We ran HSE06 on S on Si's site next to interstitial C in diamond cubic Si (Fd-3m) (charge +1, spin 1/2, about Cs symmetry, nucleus: Si with 4 Si at 2.35 Å, 5.43 Å from the atom with the most spin, mean of 2 alike) (remark: the isotropic part lacks core polarization) and found that its principal ²⁹Si hyperfine value (smallest in size) is -3.99 MHz, its principal ²⁹Si hyperfine value (middle in size) is -4.35 MHz and its principal ²⁹Si hyperfine value (largest in size) is -7.66 MHz.